DFT results

| Compound | Theory | Valence offset (film less substrate) [eV] | Conduction offset (film less substrate) [eV] |
|---|---|---|---|
| GaSb(110)/FeSi(110), coincidence cell 3 | r2SCAN+rVV10 with HSE06 band edges | 0.321 | -0.521 |
| F-43m CdS(111)A on R-3m Sb2Te2Se(0001) | r2SCAN+rVV10 with HSE06 band edges | -0.720 | 1.18 |
| Bi₂GeTe₄(0001)/Cs₂SnCl₆(111) | r2SCAN+rVV10 with HSE06 band edges | 2.81 | -0.764 |
| Si₂CN₄(100)/TiCoSb(110) | r2SCAN+rVV10 with HSE06 band edges | -1.97 | 2.39 |
| F-43m AgI(110) on I-42d CuInS2(110) | r2SCAN+rVV10 with HSE06 band edges | -0.486 | 0.602 |
| SiO₂(100) [I4̄2d]/Ba₄As₂O(001) | r2SCAN+rVV10 with HSE06 band edges | -4.80 | 1.89 |
| Fm-3m RbF(100) on Pm-3m BaSnO3(100) | r2SCAN+rVV10 with HSE06 band edges | -2.70 | 2.46 |
| As₂Se₃(010)/GaSb(110) | r2SCAN+rVV10 with HSE06 band edges | -1.12 | 0.233 |